| Formula | System | Functional | Remark | Log10 of the net rate per site in s⁻¹, ignoring competing reactions (150 °C) | Log10 of the net rate per site in s⁻¹, ignoring competing reactions (250 °C) | Log10 of the net rate per site in s⁻¹, ignoring competing reactions (350 °C) |
|---|---|---|---|---|---|---|
| a-SiO2 (4.1 OH/nm²) | reaction O-[C4H12NSi]* + AlMe2(OiPr) → O-AlMe(OiPr)* + [C4H12NSi]Me (AlMe2(OiPr) = isopropoxodimethylaluminium) at a full inhibitor layer of bis(dimethylamino)dimethylsilane (bound by SiMe2(NMe2)2 + H* → SiC4H12N* + C2H7N; 2.1 per nm²), less one molecule per cell,, 1.45 nm² supercell, gas pressure 10 Pa | transition-state theory on rev-vdW-DF2//r2SCAN+rVV10 | not checked against measurements; one patch of a glass that a learned potential made; the reference layer relaxed to a lower form; the slab has a lower form; with estimated vibrations | -14.6 | -11.2 | -9.7 |
| bare W(110) surface | reaction HfCp(NMe2)3 → C11H22HfN3* + H* (by C-H scission; HfCp(NMe2)3 = (cyclopentadienyl)tris(dimethylamido)hafnium) at a full inhibitor layer of diethyl sulfide (bound by Et2S → C2H5S* + C2H5*; 2.7 per nm²), less one molecule per cell,, 1.48 nm² supercell, gas pressure 10 Pa | transition-state theory on rev-vdW-DF2//r2SCAN+rVV10 | not checked against measurements; an unconfirmed saddle; assumes that the H is carried off; the inhibitors move aside, over an unknown barrier; with estimated vibrations | 1.6 | -0.1 | -1.2 |
| bare Ru(0001) surface | reaction [C4H9S]* + TiCl4 → Cl* + [C4H9S]TiCl3 at a full inhibitor layer of butanethiol (bound by BuSH → C4H9S* + ½ H2; 5.7 per nm²), 1.57 nm² supercell, gas pressure 10 Pa | transition-state theory on optB88-vdW//r2SCAN+rVV10 | not checked against measurements; from a constrained structure, not a true saddle; the separated products may be too high; the top may be a constrained point on the way into the layer; with estimated vibrations | -23.3 | -18.9 | -15.9 |
| amorphous Al2O3 with 7.2 OH per nm² | reaction Mo(CO)6 → Mo(CO)5* + CO at a full inhibitor layer of HCOOH (bound by HCOOH + OH* → CHO2* + H2O; 4.5 per nm²), less one molecule per cell,, 1.11 nm² cell, gas at 10 Pa | transition-state theory on optB88-vdW//r2SCAN+rVV10 | not checked against measurements; one patch of a glass that a learned potential made; the slab has a lower form; with estimated vibrations | -8.3 | -6.7 | -5.5 |